{"formula": "the reaction W(CO)5* → W(CO)4* + CO* on W(110)", "xc": "harmonic transition-state theory on rev-vdW-DF2", "remark": "this method missed its lab check on barriers", "log10 k_fwd (s⁻¹) at 200 °C": 10.4, "log10 k_fwd (s⁻¹) at 300 °C": 10.8, "log10 k_fwd (s⁻¹) at 400 °C": 11.0, "log10 of the reverse rate constant in s⁻¹ at 300 °C, per site at unit coverages": 10.1}
{"formula": "O-site F dopant in a-In₂O₃", "case": "oxygen position formerly bound to four indium atoms at 2.12, 2.13, 2.26 and 2.36 Å, Fermi level at the bottom of the conduction band, relative to half a molecule each of F₂ and O₂", "xc": "HSE06", "remark": "a learned potential made the glass; not checked against measurements; one site in one model", "formation energy in charge state +1 [eV]": -1.37, "formation energy in charge state -1 [eV]": 2.32}
{"formula": "bare TiN(100) slab", "case": "reaction [C2H2N3]* + MoO2Cl2 → Cl* + [C2H2N3]MoO2Cl* at a full inhibitor layer of 1,2,4-triazole (bound by triazole → C2H2N3* + ½ H2; 5.6 per nm²), less one molecule per cell,, lateral cell area: 1.78 nm²", "xc": "r²SCAN+rVV10", "Bader charge on the reacting Ti atom in the transition state [e]": 1.93, "Bader charge on the reacting N atom in the transition state [e]": -0.85, "Bader charge on the reacting Mo atom in the transition state [e]": 2.27, "Bader charge on the reacting Cl atom in the transition state [e]": -0.63}
{"formula": "Ti₂TlC MAX phase", "case": "r²SCAN geometry", "xc": "r²SCAN+SOC", "ρλ along the a axis at constant λ [×10⁻¹⁶ Ω m²]": 15.3, "ρλ along the c axis at constant λ [×10⁻¹⁶ Ω m²]": 78.4, "resistivity × mean free path (constant MFP, based on direction-averaged conductivity) [×10⁻¹⁶ Ω m²]": 21.0}
{"formula": "bare Cu(111)", "case": "Mo atom (in MoO2; bonded to 2 O, and to 3 Cu of the surface) of the adsorbed product of the step MoO2Cl* → MoO2* + Cl* (earlier: MoO2Cl2 dissociates at its bond to Cl), coverage 1.14 per nm²", "xc": "r²SCAN ΔSCF on r²SCAN+rVV10 geometries", "remark": "its lab check passed, but had no case like this; its calibration, in a metal, may not carry over; the product may have lower forms; about the mean of a spin-split line; less sure for a transition metal in a compound", "Mo 3d5/2 core-level binding energy (CLBE, Fermi-level reference, aligned to one measured peak) [eV]": 228.66}
{"formula": "amorphous multicomponent oxide with In, Ga and Zn cations in a mole ratio of 1:1:2", "case": "Ga atom (bonded to 4 O; 3.94 Å from the defect) at an O vacancy holding one H (charge +1; as H on metal; the missing O was bonded to 1 In and 2 Zn; nearest metals Zn at 1.8 Å, Zn at 1.9 Å, In at 2.8 Å, Zn at 2.8 Å and Zn at 3.3 Å)", "xc": "HSE06 on r²SCAN geometries", "remark": "such values missed their lab check; a learned potential made the glass", "quadrupole interaction constant C_Q of the ⁷¹Ga nucleus [MHz]": 8.1}
{"formula": "amorphous multicomponent oxide with In, Ga and Zn cations in a mole ratio of 5:1:6", "case": "In atom (neighbours O at 2.05, 2.05 and 2.14 Å; nearest metal Zn at 3.34 Å; 1.96 Å from the defect) with the most spin in its sphere at an O vacancy holding one H (charge 0; as H on metal; the missing O was bonded to 2 In and 2 Zn; nearest metals In at 2.0 Å, Zn at 2.0 Å, In at 2.2 Å, Zn at 2.7 Å and Ga at 3.6 Å)", "xc": "r2SCAN", "remark": "a learned potential made the glass; this form is never the stable one in HSE06", "l = 0 component of the spin population in the atom's PAW augmentation sphere [electrons]": 0.149, "p spin population ρp inside the atom's PAW sphere [electrons]": 0.117, "d component of the site-projected spin magnetisation (PAW sphere) [electrons]": -0.004}
{"formula": "O-site N dopant in a-InGaZnO₄", "case": "on the oxygen site formerly bound to gallium at 1.86 Å, indium at 2.17 Å and zinc at 2.18 and 2.19 Å, Fermi energy at the conduction band edge, with respect to ½N₂ and ½O₂", "xc": "HSE06 (relaxed in HSE06)", "remark": "a learned potential made the glass; not checked against measurements, and a related check on crystals missed; one site in one model", "formation energy in charge state +1 [eV]": 4.89, "formation energy in charge state 0 [eV]": 4.45, "formation energy in charge state -1 [eV]": 3.73}